First-principles data

Compound	Case	Theory	Remark	Energy change from the stoichiometric interface (relative to N2 at 0 K, uncorrected) [eV per N removed]
Mo(110)/wz-Al0.67Sc0.33N(0001)/Mo(110) heterostructure under short-circuit conditions	8 cation planes thick, ordered alloy with zigzag chains of the rarer cation, bcc Mo strained to fit the film, abrupt single-domain model, with 1/3 N removed for each outermost cation at its top interface, polarized away from the top interface	LDA on r2SCAN+rVV10 geometries	not checked against measurements; includes any change in the interface's reconstruction	2.44
a shorted capacitor of wurtzite AlN (0001) between Ti-ended TiN(111) electrodes	8 cation planes thick, rock-salt TiN strained to fit the film, abrupt single-domain model, with 1/3 N removed for each outermost cation at its top interface, polarized toward the top interface	spin-polarized r2SCAN+rVV10 on geometries relaxed without spin	not checked against measurements; includes any change in the interface's reconstruction	4.29